Simulation summary

Task: estimate the harmonic transition-state theory on rev-vdW-DF2 result for the reaction MoOCl4* → MoOCl3* + Cl* on Mo(321) precovered with 7.2 CH3 per nm² (1.11 nm² cell) (remark: this method missed its lab check on clean surfaces' barriers; the saddle has no imaginary mode on a rigid slab; the layer rearranges into a higher form than its reference, and a lower one may exist; the search may have missed a lower arrangement of the layer; any barrier to entering the layer is left out; may be too fast, as any rise to the separated fragments isn't counted).
Answer: decadic logarithm of the reactive sticking coefficient at 300 °C in the absence of blocking by the layer 0.0

Task: estimate the harmonic transition-state theory on optB88-vdW//rev-vdW-DF2 result for the reaction SiH3CH3* → SiH2CH3* + H* on Si-terminated IrSi(011) (axes b < a < c) precovered with 2.5 CH2CHCH2 per nm² (in-plane cell area 1.57 nm²) (remark: the same calculation in rev-vdW-DF2 missed its lab check on clean surfaces' barriers; any barrier to entering the layer is left out).
Answer: decadic logarithm of the reactive sticking coefficient at 300 °C in the absence of blocking by the layer -3.5

Q: What does harmonic transition-state theory on r2SCAN+rVV10//rev-vdW-DF2 give for SiHCl₃* dissociation to SiHCl₂* + Cl* on the (101̄2) face of Si-terminated TaSi₂ carrying 7.9 CH₃O per nm² (in-plane cell area 1.53 nm²) (remark: the same calculation in rev-vdW-DF2 missed its lab check on clean surfaces' barriers; the layer has a lower arrangement that the search missed; the surface itself rearranges; counts from the reactant's rearranged layer; the top may be too high, as its layer is in a higher form than the reactant's; the search may have missed a lower arrangement of the layer; may include a further rebuilding of the surface; the barrier may be too low, as DFT didn't follow the whole path)?
A: The decadic logarithm of the reactive sticking coefficient at 300 °C in the absence of blocking by the layer is -7.8.

Q: What does harmonic transition-state theory on RPBE//rev-vdW-DF2 give for the reaction Ni(iPr-amd)2* → Ni(iPr-amd)* + iPr-amd* on Al/Ni-terminated NiAl(110) precovered with 4.9 C2H5 per nm² (1.64 nm² cell, iPr-amd: N,N'-diisopropylacetamidinate) (remark: the barrier may be too high, as the path starts above the reactants' lowest state; may be too fast, as any rise to the separated fragments isn't counted)?
A: The decadic logarithm of the reactive sticking coefficient at 300 °C in the absence of blocking by the layer is -47.6.